Calculated properties

## Cd1 Hg1 S4 Zn2 in R3m
DD-RSH-CAM+SOC results
calculated energy band gap: 2.12 eV

## Fe1 Ge3 Ni4 in P4/mmm
rev-vdW-DF2 results
calculated energy band gap: 0.00 eV

## Cd1 Na2 O4 Ti1 in I-4
r2SCAN+D3(BJ) results
calculated energy band gap: 3.33 eV

## Nb2Co3NiSi4 in C222
vdW-DF-C09 results
calculated energy band gap: 0.00 eV